Crystal  Symmetry  Case  Functional  E_strain [meV atom⁻¹]  Average of the two in-plane principal stresses (tension taken as positive) [GPa]
germanium nitride  P31c  biaxially strained by -2.4% in the (0001) plane, cell otherwise fixed  PET-OMAD-S (machine-learned potential)  19.11  -10.63
HgZn2S3  P3m1  +1% biaxial strain in the (0001) plane, other dimensions held  Stillinger-Weber (force field)  2.662  1.954
monoclinic Li2ZrO3  C2/c  +0.5% biaxial strain in the (001) plane  DFT (PBE)  0.310  1.023
Cd4O4PY  P4/mmm  (001) in-plane biaxial strain of +0.8%  DFT-LDA  1.566  1.951